{"compound": "GaP(110) clean surface", "system": "neutral Al atom on Ga's site, A = 1.25 nm² per surface cell", "method": "HSE06-D3(BJ)//r²SCAN+rVV10", "remark": "r2SCAN+rVV10 missed its lab check", "surface segregation energy from the 6th atomic layer, negative if favorable [eV]": 0.21, "segregation energy, 6th atomic layer → 2nd atomic layer (negative = favourable) [eV]": -0.05, "E(layer 3) − E(layer 6) [eV]": 0.00, "ΔE_seg (L6 → L4), <0 favourable [eV]": 0.00}
{"compound": "GaSb(110) clean surface", "system": "neutral S atom on Sb's site, A = 1.58 nm² per surface cell", "method": "r²SCAN+rVV10", "remark": "this method missed its lab check; may include the trapping of the dopant's carrier", "surface segregation energy from the 6th atomic layer, negative if favorable [eV]": -0.89, "segregation energy, 6th atomic layer → 2nd atomic layer (negative = favourable) [eV]": -0.40, "E(layer 3) − E(layer 6) [eV]": -0.05, "ΔE_seg (L6 → L4), <0 favourable [eV]": -0.16}
{"compound": "clean GaSb(110)", "system": "neutral Zn atom on Ga's site, 1.58 nm² cell", "method": "RPBE//r²SCAN+rVV10", "remark": "r2SCAN+rVV10 missed its lab check", "surface segregation energy from the 6th atomic layer, negative if favorable [eV]": 0.04, "segregation energy, 6th atomic layer → 2nd atomic layer (negative = favourable) [eV]": 0.01, "E(layer 3) − E(layer 6) [eV]": 0.03, "ΔE_seg (L6 → L4), <0 favourable [eV]": 0.00}
{"compound": "GaP(110) clean surface", "system": "neutral Bi atom on P's site, A = 1.25 nm² per surface cell", "method": "ωB97M-V//r²SCAN+rVV10", "remark": "r2SCAN+rVV10 missed its lab check", "surface segregation energy from the 6th atomic layer, negative if favorable [eV]": -1.27, "segregation energy, 6th atomic layer → 2nd atomic layer (negative = favourable) [eV]": -0.17, "E(layer 3) − E(layer 6) [eV]": -0.18, "ΔE_seg (L6 → L4), <0 favourable [eV]": -0.03}
{"compound": "InSb(110) clean surface", "system": "neutral Ga atom on In's site, A = 1.80 nm² per surface cell", "method": "RPBE//r²SCAN+rVV10", "remark": "r2SCAN+rVV10 missed its lab check", "surface segregation energy from the 6th atomic layer, negative if favorable [eV]": 0.07, "segregation energy, 6th atomic layer → 2nd atomic layer (negative = favourable) [eV]": 0.03, "E(layer 3) − E(layer 6) [eV]": -0.02, "ΔE_seg (L6 → L4), <0 favourable [eV]": 0.01}
{"compound": "GaSb(110) clean surface", "system": "neutral C atom on Sb's site, A = 1.58 nm² per surface cell", "method": "r²SCAN+rVV10", "remark": "this method missed its lab check", "surface segregation energy from the 6th atomic layer, negative if favorable [eV]": 0.09, "segregation energy, 6th atomic layer → 2nd atomic layer (negative = favourable) [eV]": -0.33, "E(layer 3) − E(layer 6) [eV]": 0.06, "ΔE_seg (L6 → L4), <0 favourable [eV]": -0.06}
{"compound": "GaAs(110) clean surface", "system": "neutral Bi atom on As's site, A = 1.35 nm² per surface cell", "method": "ωB97M-V//r²SCAN+rVV10", "remark": "r2SCAN+rVV10 missed its lab check", "surface segregation energy from the 6th atomic layer, negative if favorable [eV]": -0.78, "segregation energy, 6th atomic layer → 2nd atomic layer (negative = favourable) [eV]": -0.10, "E(layer 3) − E(layer 6) [eV]": -0.12, "ΔE_seg (L6 → L4), <0 favourable [eV]": -0.02}
{"compound": "GaP(110) clean surface", "system": "neutral Si atom on P's site, A = 1.25 nm² per surface cell", "method": "rev-vdW-DF2//r²SCAN+rVV10", "remark": "r2SCAN+rVV10 missed its lab check", "surface segregation energy from the 6th atomic layer, negative if favorable [eV]": -0.17, "segregation energy, 6th atomic layer → 2nd atomic layer (negative = favourable) [eV]": -0.10, "E(layer 3) − E(layer 6) [eV]": -0.03, "ΔE_seg (L6 → L4), <0 favourable [eV]": -0.04}